Task: estimate the PBEsol result for hexagonal LaH₂F in No. 191 (-3% uniaxial strain along [11-20], other dimensions held).
Answer: static dielectric constant 17.0